potassium sodium manganese hydride (KNaMnH6) [P4/nmm] | AM05 (remark: doubtful: it includes the strain energy of another functional's geometry) | energy relative to the F-43m ordering: -10.59 meV/atom
copper aluminum gallium telluride (Cu4AlGa3Te8) [P1] | PBEsol | cell volume per atom: 26 Å3/atom
C8H12O4 [P-1], under 2 GPa pressure | rVV10 (remark: doubtful) | harmonic mean of the directional hole effective masses: 2.260 m0
VRh2 [I4/mmm], on the lattice of CrRh2 | PBEsol | elastic Debye temperature θD: 477.0 K